Simulation summary

crystal	space group	system	functional	formation energy per atom [eV/atom]
LuSeCl	Pmmn	-	DFT-r2SCAN	-2.30
KRhSnBr6	R3	-	vdW-DF-cx	-0.85
LiCaNiH6	F-43m	no spin	DFT-r2SCAN	-0.38
Li2Mn2(PO4)3	P21/c	-	r2SCAN+U	-2.37
LiBaAlF6	F-43m	-	r2SCAN0	-3.94
Na3Ru4O12	R-3m	-	DFT-r2SCAN	-1.23
RbNiPO4	Pna2_1	-	r2SCAN+U	-2.19
zirconium trihydride	Fm-3m	-	DFT-PBE	-0.25